DFT results

WC (tungsten monocarbide) (space group P$\bar{6}$m2), (01$\bar{1}$2) face, WC-type structure, 16.1 Å slab relaxed in a 1×1 surface cell, cleaved between planes 0.41 Å apart, C-terminated on one side and W-terminated on the other, on the W-terminated face, for the W atom 2.33 Å below the topmost atom; r2SCAN (remark: r2SCAN probably overstates the clean faces' magnetism); outward displacement from the ideal bulk position -0.01 Å; in-plane shift Δr$_{∥}$ from the bulk lattice site 0.00 Å; partial charge from Bader analysis 1.44 e; minimum W-C distance 2.193 Å; magnetic moment on the atom 0.00 μB
MoC (molybdenum monocarbide) (space group P$\bar{6}$m2), (0001) face, WC-type, slab thickness 16.9 Å, 1×1 supercell, relaxed, cut between layers 1.41 Å apart, Mo outermost on one face and C on the other, top-layer C on the C-terminated side; r2SCAN; outward displacement from the ideal bulk position -0.27 Å; in-plane shift Δr$_{∥}$ from the bulk lattice site 0.00 Å; partial charge from Bader analysis -0.80 e; minimum C-Mo distance 1.995 Å